According to the RPA on formation and cohesion (on r2SCAN's orbitals), δ-titanium nitride (remark: from hcp Ti) has a RPA-calculated E_form of -1.76 eV atom⁻¹. Measurements on TiN (Fm-3m) find a formation enthalpy of -337.9 kJ/mol (fcc metal lattice, 298 K).

At the the RPA on formation and cohesion (on r2SCAN's orbitals) level, BaPtSi3 (I4mm, no. 107) shows a RPA-calculated E_form of -0.60 eV atom⁻¹ and a cohesive energy E_coh from ACFDT-RPA of 4.75 eV atom⁻¹.

According to the RPA on formation and cohesion (on r2SCAN's orbitals), LaBiSe (P4/nmm, no. 129) has a RPA-calculated E_form of -1.56 eV atom⁻¹.

At the the RPA on formation and cohesion (on r2SCAN's orbitals) level, Pd2Si (palladium silicide) (P-62m, no. 189) shows a RPA-calculated E_form of -0.68 eV atom⁻¹ and a cohesive energy E_coh from ACFDT-RPA of 4.55 eV atom⁻¹. Experiment gives it a formation enthalpy of -240 kJ/mol (298 K).

At the the RPA on formation and cohesion (on r2SCAN's orbitals) level, Ti4MoC4 (I4/m) (remark: from hcp Ti) shows a RPA-calculated E_form of -0.75 eV atom⁻¹.

At the the RPA on formation and cohesion (on r2SCAN's orbitals) level, Zr2Al4C5 (R-3m, no. 166) (remark: from hcp Zr) shows a RPA-calculated E_form of -0.55 eV atom⁻¹.

According to the RPA on formation and cohesion (on r2SCAN's orbitals), Ti4TaN4 (I4/m, no. 87) (remark: from hcp Ti) has a RPA-calculated E_form of -1.55 eV atom⁻¹.

According to the RPA on formation and cohesion (on r2SCAN's orbitals), HfTa2N (P4/nmm, no. 129) has a RPA-calculated E_form of -0.84 eV atom⁻¹ and a cohesive energy E_coh from ACFDT-RPA of 7.66 eV atom⁻¹.

According to the RPA on formation and cohesion (on r2SCAN's orbitals), HgCd5O6 (C2/m, no. 12) has a RPA-calculated E_form of -1.09 eV atom⁻¹ and a cohesive energy E_coh from ACFDT-RPA of 2.78 eV atom⁻¹.

At the the RPA on formation and cohesion (on r2SCAN's orbitals) level, TiCo4Be3 (P4/mmm) (remark: from hcp Ti and ferromagnetic hcp Co) shows a RPA-calculated E_form of -0.30 eV atom⁻¹.

At the the RPA on formation and cohesion (on r2SCAN's orbitals) level, Ba2CuSi (R3m, no. 160) shows a RPA-calculated E_form of -0.28 eV atom⁻¹ and a cohesive energy E_coh from ACFDT-RPA of 3.11 eV atom⁻¹.

At the the RPA on formation and cohesion (on r2SCAN's orbitals) level, Sc5O7 (C2/m) shows a RPA-calculated E_form of -3.68 eV atom⁻¹ and a cohesive energy E_coh from ACFDT-RPA of 6.75 eV atom⁻¹.

According to the RPA on formation and cohesion (on r2SCAN's orbitals), arsenopyrite-type FeAsSe (remark: from grey As) has a RPA-calculated E_form of -0.36 eV atom⁻¹.

At the the RPA on formation and cohesion (on r2SCAN's orbitals) level, Ni2Be (I4/mmm, no. 139) shows a RPA-calculated E_form of -0.27 eV atom⁻¹ and a cohesive energy E_coh from ACFDT-RPA of 4.17 eV atom⁻¹.

At the the RPA on formation and cohesion (on r2SCAN's orbitals) level, alpha-diplatinum silicide shows a RPA-calculated E_form of -0.66 eV atom⁻¹ and a cohesive energy E_coh from ACFDT-RPA of 5.87 eV atom⁻¹. Measurements on it find a formation enthalpy of -213.4 kJ/mol, or -0.73719 eV/atom.

At the the RPA on formation and cohesion (on r2SCAN's orbitals) level, chalcopyrite copper aluminum ditelluride shows a RPA-calculated E_form of -0.52 eV atom⁻¹ and a cohesive energy E_coh from ACFDT-RPA of 3.25 eV atom⁻¹.